Cl adatom on Mg(0001); r2SCAN+rVV10; dTS(ad–Mg), shortest, lowest-barrier hop 2.45 Å; hTS of the easiest hop (zero at the clean surface's outermost atom) 1.80 Å; absolute value of the Hirshfeld-projected spin moment on the adatom, easiest-hop TS 0.00 Bohr magnetons